| crystal | symmetry | system | functional | remark | result |
|---|---|---|---|---|---|
| HgAl<sub>2</sub>SnBr<sub>4</sub> (mercury aluminum tin bromide) | C2/m, #12 | - | DFT (r2SCAN) | doubtful: it includes the strain energy of another functional's geometry | ΔH<sub>f</sub> -0.51 eV atom⁻¹ |
| Li<sub>3</sub>CoO<sub>4</sub> (lithium cobalt oxide) | Cmmm, #65 | on the lattice of Li3IrO4 | DFT (r2SCAN) | - | largest on-site spin moment 1.373 μ_B |